First-principles data

We ran r2SCAN+rVV10 on an unsupported (001) nanosheet comprising 6 cationic layers of orthorhombic Pca21-HfO₂ (polar c axis, 1×2 supercell, 2 OH⁻ adsorbed on the positive surface and as many H⁺ on the negative surface per 52 Å² cell) (remark: not checked against measurements) and found that its effective coordination number in cation layer 1, counted from the positively polarized surface is 5.5, its effective coordination number in cation layer 2, counted from the positively polarized surface is 6.8, its effective coordination number in cation layer 3, counted from the positively polarized surface is 6.8, its effective coordination number in cation layer 4, counted from the positively polarized surface is 6.8, its effective coordination number in cation layer 5, counted from the positively polarized surface is 6.7 and its effective coordination number in cation layer 6, counted from the positively polarized surface is 5.4. When an M-phase (P21/c) Hf₀.₅Zr₀.₅O₂ (111) film with 5 layers of metal ions and vacuum on both sides (ordering: alternating Hf/Zr planes, surface substitution: O → 2 F, substitutions per face per cell: 2, cell area: 49 Å²) is calculated with r2SCAN+rVV10 (remark: not checked against measurements), the effective coordination number in cation layer 1, counted from the surface with the higher vacuum level is 6.1, the effective coordination number in cation layer 2, counted from the surface with the higher vacuum level is 6.6, the effective coordination number in cation layer 3, counted from the surface with the higher vacuum level is 6.8, the effective coordination number in cation layer 4, counted from the surface with the higher vacuum level is 6.6 and the effective coordination number in cation layer 5, counted from the surface with the higher vacuum level is 6.0. When an unsupported (111) nanosheet comprising 3 cationic layers of orthorhombic Pca21-ZrO₂ (c-axis polarization, 46 Å² cell, 4 H₂O added to each surface, 1 H⁺ relocated from the positively poled to the negatively poled surface) is calculated with r2SCAN+rVV10 (remark: not checked against measurements), the effective coordination number in cation layer 1, counted from the positively polarized surface is 6.8, the effective coordination number in cation layer 2, counted from the positively polarized surface is 6.7 and the effective coordination number in cation layer 3, counted from the positively polarized surface is 6.6.